DFT results

compound, system, method, remark, highest harmonic wavenumber of H [cm-1], Bader charge of H [e]
O vacancy filled by one H in amorphous InGaZnO4, "q = +1, d(H–Zn) = 1.80, 1.88 Å, d(H–In) = 2.06 Å, nearest H···O = 2.61 Å", DFT (r2SCAN), a learned potential made the glass; this method's wavenumbers just missed their lab check, 1143, -0.48